1. tetragonal TiTaSb (space group #139): PBEsol+DMFT max. long-lived d moment (PM state) 0.218 μ_B, maximum equal-time d-shell moment 1.689 μ_B, mass enhancement m*/m 1.220
2. orthorhombic FeMg2 (space group #63): PBEsol+DMFT max. long-lived d moment (PM state) 2.263 μ_B, maximum equal-time d-shell moment 2.525 μ_B
3. VFeCoGe (space group F-43m): PBEsol+DMFT max. long-lived d moment (PM state) 0.724 μ_B, maximum equal-time d-shell moment 1.807 μ_B, mass enhancement m*/m 2.190
4. 1T-TiSe2, +1.5% shear strain between [1-100] and [0001]: PBEsol+DMFT max. long-lived d moment (PM state) 0.033 μ_B, maximum equal-time d-shell moment 1.470 μ_B, mass enhancement m*/m 1.096